Computed values

At the PBEsol ΔSCF on r2SCAN+rVV10 geometries level, a Cl atom (bonded to Ge; accepting an H bond from O; one of 3 alike) of intact adsorbed GeCl4 on hydroxylated m-HfO2(-111) slab with 2.3 singly coordinated and 2.3 bridge-bonded OH groups per nm² of surface (θ = 0.76 nm⁻²) (remark: not checked against measurements; at best metastable, as a reacted form is lower) shows a Cl 2p3/2 core-electron binding energy shift (ΔCEBE) relative to Cl bound to Ge in an isolated GeCl4 molecule of -2.92 eV.